compound & symmetry & functional & reflectivity for light of wavelength 450 nm [%] & reflectivity for light of wavelength 550 nm [%] & reflectivity for light of wavelength 633 nm [%] & reflectivity for light of wavelength 650 nm [%] \\
\hline
Heusler Ni$_{2}$TaAl & - & DFT-r2SCAN & 41 & 48 & 41 & 39 \\
BaIrZn$_{2}$Al & #123 & DFT-r2SCAN & 42 & 41 & 38 & 37 \\